First-principles data

Compound & Space group & Case & experiment & Method & Remark & Result \\
\hline
clean RuAl(110) slab & - & C atom (in C6H18N3Sn; bonded to 3 H and N; C-N 1.44 Å; one of 5 alike) of reacted Sn(NMe2)4 (split into C6H18N3Sn (on Al and Ru) and C2H6N (on Al and Ru)), at a coverage of 1.00/nm² & - & PBEsol ΔSCF on r2SCAN+rVV10 geometries & its lab check passed, but had no case like this; other products may be lower & core-level C 1s binding energy (from the Fermi level, calibrated to one measured line) 285.03 eV \\
3C-silicon carbide & - & molybdenum substitutional on silicon (MoSi), neutral charge state, spin magnetic moment 2 μ_B & - & HSE06 & from a small supercell, whose images affect the defect strongly & on-site force constant of Mo (in any direction) 21.7 eV/Å² \\
La₂Zn₅Pb & Cmcm & after r2SCAN structural relaxation, unit cell with a < c < b & - & PBEsol & - & mean Fermi velocity 3.83 ×10⁵ m/s \\
AlN (wurtzite), Gd content 4.17% of cation sites & - & cell relaxed to zero stress, single Al₄₆Gd₂N₄₈ SQS, all units switched together via the layered hexagonal phase & - & r2SCAN+rVV10 & 4f levels left out & volume per cation site (at the transition state) 20.16 Å³; c/a ratio (at the transition state) 1.287; calculated band gap (at the transition state) 3.62 eV \\
Ga-Zn-O in the amorphous phase (Ga:Zn at. ratio 2:1) & - & O atom (neighbours Ga at 1.81 Å (which has 4 O), Ga at 1.86 Å (3 O), Zn at 1.98 Å (5 O); 2.92 Å from the defect) at an O vacancy (charge +1; the missing O was bonded to 2 Ga and 2 Zn; nearest metals Ga at 1.8 Å, Zn at 2.1 Å, Ga at 2.4 Å, Zn at 2.5 Å and Ga at 3.4 Å) & - & HSE06 on r2SCAN geometries & a learned potential made the glass; this form is never the stable one in HSE06 & net s spin on the atom (in its PAW sphere) 0.006 electrons; net p spin on the atom (in its PAW sphere) 0.049 electrons \\
gas-phase reaction TiH(NMe2)3 → Ti(NMe2)2 + HNMe2 & - & - & - & ωB97M(2)//PBE0-D3(BJ) & not checked against measurements; the saddle lies below the separated products; the program warned about an electronic state; the products need a change of spin & activation enthalpy at 298 K (one step) 209.0 kJ/mol \\
solid Cr(CO)6 & - & molecular crystal, space group Pnma, 4 formula units per primitive cell & - & rev-vdW-DF2 & - & mean Cr-C bond length 1.895 Å; shortest intermolecular O-C contact 3.14 Å; shortest intermolecular C-C contact 3.63 Å; shortest intermolecular O-O contact 3.17 Å; shortest intermolecular Cr-O contact 3.94 Å \\
Al at the coincidence interface of Ru(0001) with N-terminated TiN(111) & - & substituting on the most compressed Ru site, one solute atom per 1.01 nm², matched at 16:13 surface cells, rotated by 13.9°, TiN strained by 0.3% and 0.3% & - & r2SCAN & not checked against measurements; an idealized interface, with no sites tried inside the TiN & segregation energy from a substitutional site in bulk Ru (negative if bound) -0.77 eV \\
gaseous Ru(OMe)2⁻ & - & quartet, anion of: dimethoxoruthenium & - & ωB97X-D3(BJ) & - & Ru-O distance (center to ligand) 1.963 Å; O-Ru-O angle 180 degrees \\
the reaction CH3OH* + O* → CH3O* + OH* on Ru(10-11) & - & - & - & RPBE//rev-vdW-DF2 & not checked against measurements & reaction energy (each species adsorbed separately) -0.09 eV \\
amorphous Al2O3 with 7.2 OH per nm² & - & reaction C3H9OSi* + H2 → C3H10OSi + H* at a full inhibitor layer of chlorotrimethylsilane (bound by SiMe3Cl + H* → SiC3H9* + HCl; 2.7 per nm²), 1.11 nm² cell & - & rev-vdW-DF2//r2SCAN+rVV10 & r2SCAN+rVV10 missed its lab check on layers' densities and losses; one patch of a glass that a learned potential made; the slab has a lower form & activation barrier (from the adsorbed state) 1.75 eV; transition-state energy (relative to the separated reactants) 1.66 eV \\
an extra Cu atom in hydrogenated amorphous silicon carbonitride (SiCN:H) with 21% H & - & mean over cells' lowest sites & - & r2SCAN+rVV10 on r2SCAN geometries & not checked against measurements; the glass is a bond-switching model; the guest binds to a flaw of the glass in some cells; charge or spin leaves the guest in some cells & transition level above valence band (0/-1) 1.67 eV \\
Ga₂O₃ in the amorphous state & - & O atom (bonded to 3 Ga at 1.82 to 1.92 Å) (the higher in coupling of 2 such), pristine, quenched model 2 & - & r2SCAN with semicore states & such values missed their lab check; a learned potential made the glass & quadrupole coupling C_Q of ¹⁷O 5.21 MHz \\
InGaZnO4 & P2/m & Zn on In's site, Ga and Zn ordered in rows, charge 0, spin 1/2, on the In site with 6 O at a mean 2.19 Å, about C2h symmetry, nucleus: Zn with 6 O at 2.04 to 2.29 Å, part of the defect, 2.04 Å from the atom with the most spin & - & DD-PBE0 on HSE06 geometries & - & quadrupole coupling eQVzz/h of ⁶⁷Zn 9.17 MHz; net spin on the atom (in its Voronoi cell) 0.095 electrons \\
clean Cu(111) surface & - & surface Cu atom (bonded to H and 9 Cu; 0.1 Å above the adsorbate-free surface's top heavy atom) beside intact adsorbed SiH(NMe2)3, at a coverage of 1.14/nm² & - & r2SCAN ΔSCF on r2SCAN+rVV10 geometries & its lab check passed, but had no case like this & core-level Cu 2p3/2 binding energy (from the Fermi level, calibrated to one measured line) 932.78 eV; core-level Cu 2p3/2 binding-energy shift (relative to the substrate's own line) -0.02 eV; initial-state part of the Cu 2p3/2 shift (relative to the substrate's own line) -0.02 eV; final-state (screening) part of the Cu 2p3/2 shift (relative to the substrate's own line) 0.00 eV \\
non-crystalline HfO₂ carrying 6.7 OH per nm² of surface & - & surface O atom (bonded to 3 Hf, and to Hf of the adsorbate; 3.7 Å below the adsorbate-free surface's top heavy atom; one of 2 alike) beside intact adsorbed HfF4, at a coverage of 0.84/nm² & - & PBEsol ΔSCF on r2SCAN+rVV10 geometries & its lab check passed, but had no case like this; one small patch, and a learned potential made the glass & core-level O 1s binding energy (from the vacuum level of the adsorbate-free surface, calibrated to one measured line) 535.07 eV; core-level O 1s binding-energy shift (relative to the substrate's own line) 0.56 eV \\
holes self-trapped as a peroxide in the +2 charge state in amorphous indium zinc oxide (In:Zn atomic ratio 1:3) & - & on atoms within a few Å of an O site at the top of the valence band, originally bonded to Zn at 1.96 Å, Zn at 2.03 Å, In at 2.17 Å, In at 2.18 Å & - & HSE06 & a learned potential made the glass; not checked against measurements, and a related check on crystals missed; one site in one model & transition level below conduction band (+2/0) 1.25 eV; transition level above valence band (+2/0) 0.83 eV \\
bare Co(0001) & - & Si atom (in Cl2Si; bonded to 2 Cl, and to 2 Co of the surface) of reacted SiCl4 (split into Cl2Si (on Co) and 2 × Cl (on Co)), coverage 1.19 per nm² & - & PBEsol ΔSCF on r2SCAN+rVV10 geometries & not checked against measurements; other products may be lower & core-level Si 2p3/2 binding-energy shift (relative to Si bonded to 4 Cl in gaseous SiCl4, after adding the adsorbate-free surface's work function) -4.34 eV \\
Ir(CO)2 adsorbed on Ir(111) & - & - & - & rev-vdW-DF2 & - & shortest bond from adsorbate Ir to surface Ir 2.63 Å; longest Ir-C bond length within the adsorbate 1.88 Å; C-O bond length within the adsorbate 1.15 Å \\
TiN & Fm-3m & (335) surface, unreconstructed, vicinal to N-ended (111), second lowest-energy edge termination in PBEsol at midway chemical potentials, whose least coordinated atom is Ti with 3 neighbours, with 1.3 fewer N atoms per period than the crystal and its terraces would have & TiN (Fm-3m): work function = 4.5 eV (approximate value) & RPBE on rescaled PBEsol geometries & not checked against measurements & work function 4.32 eV \\
single H substituting for one O in amorphous Ga–Zn oxide of composition Ga:Zn = 1:5 & - & - & - & r2SCAN & a learned potential made the glass; not checked against measurements; the RPA puts such levels lower in energy; some of its traps are shallow in r2SCAN, and may ionise in a larger cell & standard deviation over sites of the transition level (+1/-1) 0.22 eV; standard deviation over sites of the transition level (+1/-1, after any downhill hop at each charge) 0.22 eV \\
α-cristobalite SiO2(101) with 4.9 single silanols per nm² & - & Hf atom (in C12H15HfO; bonded to O and 10 C, and to O of the surface) of the adsorbed product of the step O-Hf(MeCp)2(OMe)* + H2O + H2O → O-Hf(MeCp)2(OH)* + MeOH + H2O (earlier: Hf(MeCp)2Me(OMe) binds at O-H and loses Me as CH4), coverage 0.61 per nm² & - & r2SCAN ΔSCF on r2SCAN+rVV10 geometries & its lab check passed, but had no case like this; its calibration, in a metal, may not carry over; the product may have lower forms; less sure for a transition metal in a compound & core-level Hf 4f7/2 binding energy (from the vacuum level of the adsorbate-free surface, calibrated to one measured line) 21.95 eV \\
β-Si₃N₄ (0001) facet functionalized with NH₂ at 6.0/nm² and NH at 6.0/nm² & - & O atom (in C9H21O3Ti; bonded to C and Ti; one of 3 alike) of the adsorbed product of the step N-H* + Ti(OiPr)4 → N-Ti(OiPr)3* + iPrOH, at a coverage of 0.67/nm² & - & HSE06 ΔSCF on r2SCAN+rVV10 geometries & its lab check passed, but had no case like this; the product may have lower forms & core-level O 1s binding energy (from the vacuum level of the adsorbate-free surface, calibrated to one measured line) 535.42 eV \\
an isolated pair of neutral H and Ca atoms & - & lowest electronic state found, spin-unrestricted & - & scalar-relativistic MP2 & unlike r2SCAN's & net number of unpaired spins (0.125 Å apart) 1 \\
silicon dangling bond back-bonded to three carbon atoms near the interface of Al₂O₃ with the (0001) face of 4H-SiC & - & 0.9 Å into the 4H-SiC from interface 1, the Si face, (0001), of 4H-SiC against Al2O3, Fermi level at the VBM of 4H-SiC, against H2 molecules & - & HISS & one site in one model; not checked against measurements & formation energy from the H-passivated site (charge +1) -0.40 eV; formation energy from the H-passivated site (charge 0) 1.57 eV; formation energy from the H-passivated site (charge -1) 4.57 eV \\
gaseous Pt((CH3)3CNH)Cl(CO)2 & - & - & - & ωB97X-D3(BJ) & - & dipole moment 3.52 D \\
gas-phase dissociative ionization e⁻ + Hf(CH2Ph)Cl3 → Hf(CH2Ph)Cl2 + Cl⁺ + 2 e⁻ & - & - & - & r2SCAN-D4//ωB97X-D3(BJ) & not checked against measurements & thermochemical threshold energy at 0 K 18.06 eV \\
MoO(OH)Br2 adsorbed on Si-terminated tetragonal MoSi2(112) & - & - & - & rev-vdW-DF2 & the surface itself rearranges & shortest bond from adsorbate Mo to surface Si 2.53 Å; shortest bond from adsorbate Mo to surface Mo 3.10 Å; shortest bond from adsorbate Br to surface Si 2.36 Å; shortest bond from adsorbate O to surface Si 1.71 Å; shortest bond from adsorbate O to surface Mo 2.13 Å; longest Mo-Br bond length within the adsorbate 2.81 Å \\
aqueous-phase Zn–O bond scission by H₂SO₄ in the Zn(OH)(H₂O)₂–OZn(OH)(H₂O)₂ cluster model of In-, Ga-, Zn- or Sn-based oxides (IGZO, ITO, etc.) & - & via initial addition of the incoming ligand to the metal, 1 M etchant as a preformed complex, 3 added explicit waters & - & ωB97M-V/SMD//B3LYP-D4 & this method missed its lab check; the change with temperature is unreliable; the metal has fewer neighbors than in many solids, so may react far more easily than its film; the metal may hold too few waters; ωB97M-V's barriers on metals are below measured ones; forms with a further bridge, which can be much lower, were left out & Gibbs energy barrier at 80 °C (largest rise from the reactants or any minimum reached first) 39.3 kJ/mol; log10 of the Eyring rate per bond in s⁻¹ (80 °C, 1 mol/L of preassociated etchant) 7.1; Gibbs energy barrier at 160 °C (largest rise from the reactants or any minimum reached first) 40.9 kJ/mol; log10 of the Eyring rate per bond in s⁻¹ (160 °C, 1 mol/L of preassociated etchant) 8.0 \\
monoclinic-phase HfO₂(001) capacitor with Ti₃AlC(001) electrodes & - & interstitial H (4.1 Å into the electrode from the electrode's outer plane; nearest its centre are H at 0.0 Å, Al at 1.9 Å and Ti at 2.0 Å) in a stack & - & PBEsol on r2SCAN geometries & atoms' shifts narrowly missed their lab check; one small model of the interface; the stack's own moments are left out & initial-state Al 2p binding-energy shift caused by the defect (one atom 1.9 Å from the defect's centre) 0.31 eV; initial-state Ti 2p binding-energy shift caused by the defect (mean over 2 atoms 2.0 Å from the defect's centre) -0.01 eV; initial-state Ti 2p binding-energy shift caused by the defect (one atom 2.1 Å from the defect's centre) -0.03 eV; initial-state Ti 2p binding-energy shift caused by the defect (one atom 2.2 Å from the defect's centre) -0.03 eV; initial-state Al 2p binding-energy shift caused by the defect (one atom 2.3 Å from the defect's centre) 0.19 eV; initial-state C 1s binding-energy shift caused by the defect (mean over 4 atoms 2.9 Å from the defect's centre) 0.03 eV \\
Y on Si's site in a stack of amorphous SiO2 between Ru(0001) electrodes with 1.1 more O per nm² & - & 2.6 Å from the electrode's outer plane at interface 1, at a site bonded to 4 O, 10.5×10¹³ per cm² & - & PBEsol & one site in one model; not checked against measurements & formation energy at the electrode's Fermi level (against hcp Y and Si) -1.75 eV \\
*CH₃CH(CH₃)NCCHN → *CH₃C(CH₃)NCCHN + *H on the Al/Co-terminated CoAl(110) facet & - & - & - & r2SCAN+rVV10//rev-vdW-DF2 & not checked against measurements; the energy of spin polarization is rev-vdW-DF2's; the slab's lower magnetic state isn't used & reaction energy (each species adsorbed separately) -0.52 eV \\